Calculations on the reaction MoO2Br2* → MoOBr2* + O* on Mo(110) precovered with 14.3 Al per nm² (1.12 nm² cell) with harmonic transition-state theory on optB88-vdW//rev-vdW-DF2 (remark: the same calculation in rev-vdW-DF2 missed its lab check on clean surfaces' barriers; an adsorbed state may be short-lived; it may split as it lands; the barrier may be far too high, as the top wasn't joined to the reactant; no saddle, as the path falls straight to the products; may be too fast, as any rise to the separated fragments isn't counted) yield a log10 k<sub>fwd</sub> (s⁻¹) at 200 °C of 9.0, a log10 k<sub>fwd</sub> (s⁻¹) at 300 °C of 9.7 and a log10 k<sub>fwd</sub> (s⁻¹) at 400 °C of 10.1. With harmonic transition-state theory on rev-vdW-DF2, we obtain for the reaction of adsorbed cyclo[CCH(O)CH<sub>2</sub>CH<sub>2</sub>CCHCHCH<sub>2</sub>] with adsorbed O to adsorbed cyclo[CCH(O)CH<sub>2</sub>CH<sub>2</sub>CCHCHCH] and OH on Rh(100) (remark: this method missed its lab check on barriers) a 200 °C forward rate constant per site at unit coverages, log10(k/s⁻¹) of 2.4, a 300 °C forward rate constant per site at unit coverages, log10(k/s⁻¹) of 4.3, a 400 °C forward rate constant per site at unit coverages, log10(k/s⁻¹) of 5.6 and a log10 of the backward rate constant in site⁻¹ s⁻¹ at 300 °C and unit coverages of 1.3. With harmonic transition-state theory on RPBE//rev-vdW-DF2, we obtain for the reaction Ni(Cp)* + H* → Ni* + CpH* on Al-terminated NiAl(100) (remark: the saddle is only one stage's, and another may be higher; DFT didn't follow the whole path) a 200 °C forward rate constant per site at unit coverages, log10(k/s⁻¹) of -6.6, a 300 °C forward rate constant per site at unit coverages, log10(k/s⁻¹) of -3.6, a 400 °C forward rate constant per site at unit coverages, log10(k/s⁻¹) of -1.5 and a log10 of the backward rate constant in site⁻¹ s⁻¹ at 300 °C and unit coverages of 0.9. With harmonic transition-state theory on optB88-vdW//rev-vdW-DF2, we obtain for the decomposition of surface-bound CFO to surface-bound CF and O on Ru(0001) already carrying 9.8 O adatoms per nm² (1.02 nm² of surface per periodic cell) (remark: the same calculation in rev-vdW-DF2 missed its lab check on clean surfaces' barriers; the barrier may be too high, as the path starts above the reactants' lowest state; the layer rearranges into a higher form than its reference, and a lower one may exist) a log10 k<sub>fwd</sub> (s⁻¹) at 200 °C of -4.6, a log10 k<sub>fwd</sub> (s⁻¹) at 300 °C of -1.5, a log10 k<sub>fwd</sub> (s⁻¹) at 400 °C of 0.7 and a log10 of the backward rate constant in site⁻¹ s⁻¹ at 300 °C and unit coverages of -0.4. Calculations on the reaction Ir(cod)(Cp)* → Ir(cyclo[CCH2CH2CHCHCH2CH2CH])(Cp)* + H* on Ir(111) precovered with 7.4 O per nm² (1.61 nm² cell, cod: 1,5-cyclooctadiene) with harmonic transition-state theory on optB88-vdW//rev-vdW-DF2 (remark: the same calculation in rev-vdW-DF2 missed its lab check on clean surfaces' barriers; the barrier may be too high, as the path starts above the reactants' lowest state; may be too fast, as any rise to the separated fragments isn't counted) yield a log10 k<sub>fwd</sub> (s⁻¹) at 200 °C of -0.8, a log10 k<sub>fwd</sub> (s⁻¹) at 300 °C of 1.7 and a log10 k<sub>fwd</sub> (s⁻¹) at 400 °C of 3.5. With harmonic transition-state theory on RPBE//rev-vdW-DF2, we obtain for RuCl2(CO)3* → RuCl2(CO)2* + CO* on H-precovered, Al-terminated RuAl(100) (13.0 H/nm²) (in-plane cell area 1.07 nm²) (remark: the layer rearranges into a higher form than its reference, and a lower one may exist; it may split as it lands; the barrier may be too high, as the path starts above the reactants' lowest state; may be too fast, as any rise to the separated fragments isn't counted) a log10 k<sub>fwd</sub> (s⁻¹) at 200 °C of 6.2, a log10 k<sub>fwd</sub> (s⁻¹) at 300 °C of 7.5 and a log10 k<sub>fwd</sub> (s⁻¹) at 400 °C of 8.4.